Simulation summary

At the LAK level, TiSnSb [Fddd] (r2SCAN structure, axes a < b < c) shows a v_F (Fermi-surface average) of 4.81 ×10⁵ m/s.
At the PBEsol on HSE06 geometries level, the H_i-N_O associate in baddeleyite (zirconia) (charge -1, spin 1/2, on the O site with 3 Zr at a mean 2.09 Å, about C1 symmetry, nucleus: Zr with 7 O at 2.03 to 2.30 Å, 3.97 Å from the atom with the most spin) (remark: this charge is never the stable one) shows a net spin within the atom's Voronoi cell of 0.034 electrons.
At the r2SCAN meta-GGA level, an O atom (of a hydroxyl; neighbours In at 2.26 Å (which has 6 O), In at 2.32 Å (5 O), In at 2.41 Å (6 O); H at 0.990 Å; 0.99 Å from the defect) at interstitial H (charge +1; as a hydroxyl; nearest metals In at 2.6 Å, In at 2.7 Å, In at 2.9 Å, In at 3.0 Å and In at 3.2 Å) in amorphous In-Zn oxide (In:Zn = 5:1) (remark: such values missed their lab check; a learned potential made the glass; the sign means little, as η is near 1) shows a NQCC C_Q for ¹⁷O of -4.67 MHz and an electric field gradient asymmetry parameter of 0.93.
At the r2SCAN meta-GGA level, Si impurity at the Σ9 (114)[1-10] symmetric tilt grain boundary in body-centered cubic W (one segregated atom for every 0.85 nm² of boundary) (remark: not checked against measurements) shows a surface segregation energy from a substitutional site in bulk W, solute at its most stable site on either fracture surface (negative if bound) of -2.87 eV.
At the transition-state theory with Eckart tunneling on ωB97M-V//ωB97X-D3(BJ) level, the gas-phase reaction Hf(CH3)2Cp2 + Si(OH)(OSiH3)3 → Hf(OSi(OSiH3)3)(CH3)2Cp + CpH (second reactant: a molecular model of a lone silanol; surface modeled: silica) (remark: not checked against measurements; part of the path wasn't followed, so the barrier may be higher) shows a log10 of the high-pressure-limit rate constant (cm³ molecule⁻¹ s⁻¹) at 100 °C of -25.2, a log10 of the high-pressure-limit rate constant (cm³ molecule⁻¹ s⁻¹) at 200 °C of -23.7, a log10 of the high-pressure-limit rate constant (cm³ molecule⁻¹ s⁻¹) at 300 °C of -22.7 and a log10 of the high-pressure-limit rate constant (cm³ molecule⁻¹ s⁻¹) at 400 °C of -21.9.
At the ωB97X-D3(BJ) level, gaseous HCHO (name: formaldehyde) shows a d(C–O) of 1.199 Å, a distance between the central C atom and a coordinating H atom of 1.108 Å, a θ_H-C-H of 116 ° and a H–C–O valence angle of 122 °.
At the r2SCAN meta-GGA level, a Zn atom (neighbours O at 1.94, 1.94, 1.98 and 2.07 Å; nearest metal Ga at 2.97 Å; 2.38 Å from the defect) at interstitial H (charge +1; as a hydroxyl; nearest metals Zn at 2.4 Å, Zn at 2.5 Å, In at 2.6 Å, Zn at 2.7 Å and Zn at 3.0 Å) in a-In–Ga–Zn–O with cation ratio In:Ga:Zn = 1:3:2 (remark: not checked against measurements; a learned potential made the glass; without the cell's charged background, about 0.2 eV higher per unit of positive charge; with the core hole its sign may differ) shows a Zn 1s BE shift (initial state only) vs. mean Zn BE of the defect-free film of 0.18 eV and an initial-state Zn 1s core-level binding energy shift relative to the same atom in the defect-free structure of 0.38 eV.
At the transition-state theory on optB88-vdW//r2SCAN+rVV10 level, the reaction Hf(NMe2)4 → Hf(NMe2)3* + NMe2* (Hf(NMe2)4 = tetrakis(dimethylamido)hafnium) at a full inhibitor layer of 3-hexyne (bound by hexyne + H* → C6H11*; 2.8 per nm²), less one molecule per cell, on Cu2O(100) with 5.6 bridging OH per nm² (a model of copper's native oxide) (1.43 nm² cell, gas at 10 Pa) (remark: not checked against measurements; a product has no bond to the surface, and might desorb; an unconfirmed saddle; the product can fall back, so it assumes a further step that takes 1 s; with estimated vibrations) shows a base-10 logarithm of the per-site net rate in s⁻¹ at 150 °C, assuming no competing reactions of -8.3, a base-10 logarithm of the per-site net rate in s⁻¹ at 250 °C, assuming no competing reactions of -10.2 and a base-10 logarithm of the per-site net rate in s⁻¹ at 350 °C, assuming no competing reactions of -11.7.
According to ωB97M-V//PBE0-D3(BJ), the gas-phase reaction InH2(SiH3) → InH2 + SiH3 (remark: not checked against measurements) has a bond dissociation enthalpy (BDE) at 298 K of 266.2 kJ mol⁻¹, a Gibbs free energy of reaction at 298 K and 1 bar of 230 kJ mol⁻¹, a Gibbs free energy of reaction at 500 K and 1 bar of 204 kJ mol⁻¹ and a Gibbs free energy of reaction at 700 K and 1 bar of 179 kJ mol⁻¹.
At the r2SCAN+rVV10 level, a Pca2_1 HfO2 (111) slab in vacuum (5 cation layers) (polar axis: c, surface substitution: one O by 2 Cl, substitutions per face: 1, cell area: 45 Å²) (remark: not checked against measurements; includes the effect of the field from its faces' net charge) shows a surface excess stress per side of the slab, parallel to the 7.11 Å cell axis (negative if compressive) of 0.78 N/m, an excess stress per surface transverse to the 7.11 Å cell edge (positive values tensile) of 2.25 N/m and a magnitude of the shear component of the excess stress per face along the 7.11 Å axis of 0.08 N/m.
At the ωB97X-D3(BJ) level, gaseous AlCl(SH) (name: chloro(sulfanyl)aluminium) shows a d(Al–Cl) of 2.104 Å, a d(Al–S) of 2.184 Å and a Cl–Al–S valence angle of 115 °.
At the GGA-PBEsol level, wurtzite-type AlN with calcium substituted on 12.5% and tin on 12.5% of the cation sites (zero pressure, one Al36Ca6Sn6N48 SQS, single-domain state) (remark: not checked against measurements) shows a piezoelectric stress coefficient e33 of 1.57 C m⁻², a piezoelectric stress coefficient e31 of -0.64 C m⁻², a piezoelectric stress coefficient e15 of -0.38 C m⁻² and an effective piezoelectric stress coefficient e31,f of a clamped film of -1.25 C m⁻².
According to transition-state theory on r2SCAN+rVV10, RuO4 adsorbed on a full inhibitor layer of benzenethiol (bound by PhSH → C6H5S* + ½ H2; 5.4 per nm²) on bare Cu(111) surface (surface cell area 1.48 nm², p = 10 Pa) (remark: not checked against measurements; the adsorbed precursor is ionized, so this holds only at about one per cell; with estimated vibrations) has a log10 of the fractional coverage of physisorbed or chemisorbed intact molecules in equilibrium with the gas at 250 °C, not counting reactions of -3.3.
At the PBEsol + Boltzmann transport with a constant mean free path level, ScCu2 [I4/mmm] (r2SCAN structure) (remark: not checked against measurements) shows an orbital contribution to the transverse MR ratio (3-axis avg., B·λ = 100 T·nm) of 0.51 %, an orbital contribution to the transverse MR ratio (3-axis avg., B·λ = 1000 T·nm) of 20 %, a longitudinal orbital magnetoresistance Δρ/ρ at Bℓ = 100 T nm, averaged over three axes of 0.24 % and a longitudinal orbital magnetoresistance Δρ/ρ at Bℓ = 1000 T nm, averaged over three axes of 11 %.
At the r2SCAN+rVV10 level, butanal adsorbed on bare Pt(111) surface (1.07 nm² supercell) (remark: its electronic state is in doubt) shows a molecular adsorption energy (negative if bound) of -0.95 eV.
At the r2SCAN meta-GGA level, the point defect Cu_Pb in rhombohedral ordered PbZr0.5Ti0.5O3 [R3m, #160] (at the 3a Wyckoff position with 9 O nearest neighbours, average distance 2.77 Å) shows a Bader charge of the Cu atom in charge state +1 of 1.26 e, a Bader charge of the Cu atom in charge state 0 of 1.10 e, a Bader charge of the Cu atom in charge state -1 of 0.69 e and a Bader charge of the Cu atom in charge state -3 of 0.04 e.
According to transition-state theory on CCSD(T)//PBE0-D3(BJ), the gas-phase reaction GeMe3(iPr) → GeHMe3 + propene (remark: not checked against measurements) has a log10[k∞(200 °C)/s⁻¹] of -31.1, a log10[k∞(300 °C)/s⁻¹] of -23.3 and a log10[k∞(400 °C)/s⁻¹] of -17.8.
At the HSE06 hybrid DFT level, the point defect Co_Si in 4H-silicon carbide (4H polytype, charge 0, spin 1/2, on the hexagonal site of Si, about Cs symmetry, nucleus: C with 4 Si at 1.87 to 1.89 Å, 4.76 Å from the atom with the most spin) (remark: may be spin-contaminated) shows a ¹³C isotropic hyperfine parameter a_iso of 5.92 MHz, an anisotropic ¹³C HFC A_aniso (A∥ = A_iso + 2A_aniso) of 0.86 MHz, a net spin within the atom's Voronoi cell of 0.007 electrons, a N_s↑ − N_s↓ in the atom's PAW sphere of 0.001 electrons and a p contribution to the site's PAW-sphere spin magnetisation of 0.003 electrons.
According to rev-vdW-DF2, subsurface O interstitial in Ru(0001) (least strongly bound atom of the O adlayer (5.2 nm⁻², 3 per cell), lowest-energy site at a depth of 2.15 to 4.3 Å, other adatoms remaining on the surface) has an O vib. freq. (fixed host, min. of 3 modes) of 604 cm⁻¹, an O local vibrational mode (LVM) frequency, middle of three, host frozen of 606 cm⁻¹ and a highest of the three O normal-mode frequencies in a rigid host of 721 cm⁻¹.
At the LAK on r2SCAN geometries level, an O atom (bonded to 1 In and 2 Ga at 1.83 to 2.21 Å) in a-In–Ga–Zn–O with cation ratio In:Ga:Zn = 1:1:2 (pristine, quenched model 1) (remark: such values missed their lab check; a learned potential made the glass) shows a NQCC C_Q for ¹⁷O of 5.32 MHz.
According to r2SCAN+rVV10//rev-vdW-DF2, SiH2Cl_ads → SiH2_ads + Cl_ads on silicon-terminated Mo5Si3(110) (remark: not checked against measurements) has a reaction energy relative to isolated adsorbed species, without coadsorbate interactions of -0.10 eV.
According to r2SCAN+rVV10, a surface O atom (bonded to Zn, and to Si of the adsorbate; accepting an H bond from O; 0.7 Å above the adsorbate-free surface's top heavy atom) beside reacted SiMe3Cl (split into C3H9Si (on O) and Cl (on Zn)) on hydroxylated (0001) slab of wurtzite ZnO (bridging OH: 5.6 nm⁻²) (θ = 0.92 nm⁻²) (remark: the slab has an unscreened polarization field; other products may be lower) has an O-Zn bond distance of 1.92 Å, a distance from surface O to the bonded Si atom of the adsorbate of 1.62 Å and a H···acceptor distance of the hydrogen bond accepted from O of 1.57 Å.
At the r2SCAN on r2SCAN+rVV10 geometries level, reacted GaMe3 (split into C2H6Ga (on Si) and CH3 (on Si)) on (2×1)-reconstructed Si(100) surface with each dimer atom capped by one H (θ = 0.85 nm⁻²) (remark: other products may be lower) shows an E_vac(with adsorbate) − E_vac(without adsorbate) of -0.37 eV.
At the HSE06 on r2SCAN geometries level, a Ga atom (bonded to 5 O; 2.55 Å from the defect) at interstitial H (charge +1; as a hydroxyl; nearest metals Ga at 2.3 Å, Ga at 2.5 Å, Ga at 2.5 Å, In at 2.6 Å and Zn at 3.0 Å) in a-In–Ga–Zn–O with cation ratio In:Ga:Zn = 2:2:1 (remark: such values missed their lab check; a learned potential made the glass; the sign means little, as η is near 1) shows a ⁷¹Ga quadrupolar coupling constant C_Q of 9.2 MHz.
According to rev-vdW-DF2, BN on the Al/Ir-terminated (110) surface of IrAl (remark: this method missed its lab check) has a ΔE_f (vs. BH3(g), NH3(g), H2(g)) of -0.77 eV.
At the rev-vdW-DF2 on r2SCAN+rVV10 geometries level, one triplet O2 molecule in vitreous Si4O5N2 (at the minimum-energy site of one simulation cell, centre 2.69 Å from the closest atom of the guest-free glass, closest contact O···O = 2.77 Å) (remark: not checked against measurements; a learned potential made the glass; the search can miss sites where the gas takes an electron or reacts) shows an E(host + dissolved gas) − E(host) − E(free gas) of -0.10 eV.
At the transition-state theory on r2SCAN+rVV10 level, the reaction SiH2(NEt2)2 → SiH(NEt2)2* + H* (SiH2(NEt2)2 = bis(diethylamino)silane) at a full inhibitor layer of (dimethylamino)trimethylsilane (bound by SiMe3(NMe2) → SiC5H14N* + ½ H2; 2.0 per nm²), less one molecule per cell, on bare Mo(110) surface (surface cell area 1.54 nm², p = 10 Pa) (remark: not checked against measurements; with estimated vibrations) shows an Arrhenius activation energy for reaction from the adsorbed state (250 °C) of 0.14 eV, a log10 of the pre-exponential factor for the reaction from the adsorbed state in s⁻¹ at 250 °C of 13.1, a base-10 logarithm of the unimolecular rate constant from the adsorbed state in s⁻¹ at 250 °C of 11.7, a log10 of the rate constant of the reverse reaction in s⁻¹ at 250 °C of 9.2 and a log10 of the reactive sticking probability at 250 °C of 0.0.
According to r2SCAN meta-GGA, an O atom (bonded to 1 In and 2 Ga at 1.87 to 2.11 Å) (the lower in coupling of 2 such) in amorphous In-Ga oxide (In:Ga = 1:5) (defect-free, quenched sample 1) (remark: such values missed their lab check; a learned potential made the glass) has a NQCC C_Q for ¹⁷O of 4.26 MHz and an electric field gradient asymmetry parameter of 0.54.
At the a collision-limit estimate on PBE0-D3(BJ) level, the gas-phase reaction Ru(OAc)3 → Ru(OAc)2 + OAc (remark: not checked against measurements) shows a log10 of the upper-bound first-order rate constant (s⁻¹) in the high-pressure limit at 200 °C of -13.8, a log10 of the upper-bound first-order rate constant (s⁻¹) in the high-pressure limit at 300 °C of -7.9 and a log10 of the upper-bound first-order rate constant (s⁻¹) in the high-pressure limit at 400 °C of -3.8.
At the ωB97M-V//ωB97X-D3(BJ) level, gaseous Cr(PF3) (name: (trifluorophosphine)chromium) shows a multiplicity of the most stable spin state of 7.
According to scalar-relativistic r2SCAN, an isolated pair of neutral Ne and V atoms (lowest electronic state found, spin-unrestricted) has a mean-square total spin ⟨S²⟩ at a distance of 2.6 Å of 8.75.
At the ωB97M-V/SMD//B3LYP-D4 level, the aqueous oxidation of the Si-Si bond of SiH2(SiH3)-SiH3 (a cluster model of silicon) by H2O2 with F⁻ (multi-step oxidation pathway, 3 extra explicit waters, 1 mol L⁻¹ pre-associated etchant) (remark: this method missed its lab check) shows a ΔG_RC relative to isolated reactants (T = 25 °C) of 23.5 kJ mol⁻¹, a free energy of activation from the separated reactants to the first transition state at 25 °C (Si–O bond formation with 2 hydrogen transfers) of 77.8 kJ mol⁻¹, a ΔG(INT) vs. separated reactants (bond intact, 25 °C) of 74.9 kJ mol⁻¹, a ΔG(TS2) vs. separated reactants (Si–O forming, Si–Si and O–O breaking, 4 H transfers, 25 °C) of 106.0 kJ mol⁻¹ and a ΔG of the product complex vs. separated reactants (25 °C) of -478.4 kJ mol⁻¹.